DFT results

Formula, Symmetry, Case, Theory, Remark, Result, experiment
TaMo₃Se₇Te, P3m1, at 1.5 GPa, rVV10, without LO-TO splitting, maximum zone-center phonon frequency (no LO-TO splitting) 322 1/cm, -
TaMnTe4, P2/m, -, r2SCAN+rVV10, -, mean Ta-site bond distance (CN = 6) 2.784 Å, -
NaLiH₄O₂BrI, Pm, at 2 GPa, DFT (r2SCAN), -, total (electronic + ionic) dielectric constant 9, -
Ni₆GeSi₂, P6̄, -, hybrid DFT (HSE06), -, N(E) within ~0.2 eV of EF 0.222 states/eV per atom, -
SnPb2O6, C2/m, -, DFT-PBEsol, -, polycrystalline transverse sound velocity 1.930 km/s; ΘD (elastic) 267.0 K, -
CaVO3, R-3c, -, DFT (r2SCAN), -, heat of formation -3.0 eV atom⁻¹, -
CaBiO₂I, I4mm, -, hybrid DFT (HSE06), -, calculated smallest direct gap 3.159 eV; median energy of optical transitions 7.260 eV, -
LaBiAl₂O₆, R3, -, SevenNet-l3i5 (machine-learned potential), -, average volume per atom 11 Å^3/atom, -
MoNi2Al3, P4/mmm, -, DFT-PBEsol, -, N(E) within ~0.2 eV of EF 0.480 states/eV per atom; GH 74.48 GPa; E_Hill 196.3 GPa; C11 265.2 GPa; C12 135.4 GPa; C13 150.8 GPa, -
ordered Sn₀.₃₇₅Si₀.₁₂₅Ge₀.₅, Cm, at 2 GPa, DFT-PBEsol, -, N(E) within ~0.2 eV of EF 0.118 states/eV per atom, -
Li₂BaTiO₄, I4̄2m, -, MACE-MPA-0 (machine-learned potential), -, C44 27.31 GPa; Poisson's ratio (Hill) 0.302; polycrystalline longitudinal sound velocity 5.370 km/s; polycrystalline transverse sound velocity 2.859 km/s; ΘD (elastic) 396.9 K, -
RhAuAg₄, Pmmm, -, DFT (r2SCAN), -, heat of formation 0.1 eV atom⁻¹, -
ordered Sn₀.₅Si₂.₅As₄, Pm, -, r2SCAN+SOC, -, average volume per atom 24 Å^3/atom, -
Sr₂AuAs, R3̄m, -, rMS-RPBEl, -, electron effective mass m* 0.26 m_0, -
LaRhAs, I4₁md, -1.5% (001) biaxial strain, DFT (r2SCAN), without LO-TO splitting, maximum zone-center phonon frequency (no LO-TO splitting) 241 1/cm, -
TaIr, Cmcm, -, RPA@r2SCAN, -, total energy with respect to the P4/mmm structure 10.16 meV/atom, -
ordered AlP₀.₅Sb₀.₅, R3m, at 1 GPa, DFT (LDA), -, calculated smallest direct gap 0.486 eV, -
Cu₂B₂SSe₃, C2, -, PET-MAD-S 1.6 (machine-learned potential), -, heat of formation -0.3 eV atom⁻¹, -
HfPdNi, I4mm, -, AM05, -, heat of formation -0.6 eV atom⁻¹, -
ZnMg₃S₃Se, R3m, +1% (112̄0) biaxial strain, DFT (r2SCAN), -, average volume per atom 23 Å^3/atom, -
In₅P₂As₂Sb, R3m, -, r2SCAN+SOC, -, average volume per atom 29 Å^3/atom, -
Na2Mg2SbP, P4mm, 1 + 1 superlattice, DFT (r2SCAN), -, average volume per atom 24 Å^3/atom, -
Hf₂Si₃C₄Ge, R3m, at 6 GPa, PET-OMat-S (machine-learned potential), -, minimum optical phonon frequency ω_min at the Γ point (imaginary modes negative) 40.19 1/cm, -
BaSrCl4, P4/nmm, 2 + 2 superlattice, PET-MAD-S 1.6 (machine-learned potential), -, heat of formation -2.9 eV atom⁻¹, -
c-boron arsenide, -, "uniaxially strained by +2% along [001], zero transverse strain", hybrid DFT (HSE06), -, calculated energy band gap 1.7 eV, unstrained BAs (F-43m): band gap = 1.8 eV (approximate value)
Mg₂La₃Ag, P4/mmm, -, DFT-PBEsol, -, N(E) within ~0.2 eV of EF 1.040 states/eV per atom; GH 18.33 GPa; E_Hill 47.97 GPa; C11 55.00 GPa; C12 40.22 GPa; C13 35.27 GPa, -
Mg2STe, R3m, -, DFT-PBEsol, -, minimum optical phonon frequency ω_min at the Γ point (imaginary modes negative) 57.66 1/cm; orientation-averaged phonon thermal conductivity at 300 K 9.015 W/(m K); κL perpendicular to c at 300 K 10.14 W/(m K); c-axis lattice thermal conductivity at 300 K 6.757 W/(m K); mean κ_lat of the monoisotopic crystal at T = 300 K 9.407 W/(m K), -
niobium gallium carbide MAX phase, -, -, hybrid DFT (HSE06), doubtful: it includes the strain energy of another functional's geometry, heat of formation -0.7 eV atom⁻¹, -
AcCuF₆, C2/m, at 5 GPa, hybrid DFT (HSE06), -, maximum distance from Ac to its first-shell neighbors 2.673 Å; volumetric strain -4.301 %, -
Y₂CoZnC, P4/mmm, -, DFT-PBEsol, -, bulk modulus 112 GPa, -
Hf3C2, R-3m, -, rev-vdW-DF2, -, N(E) within ~0.2 eV of EF 0.491 states/eV per atom, -
BaAl₂C₂, P3̄m1, -, DFT-PBEsol, -, N(E) within ~0.2 eV of EF 0.298 states/eV per atom; GH 83.27 GPa; E_Hill 200.0 GPa; C11 219.7 GPa; C12 52.31 GPa; C13 50.92 GPa, -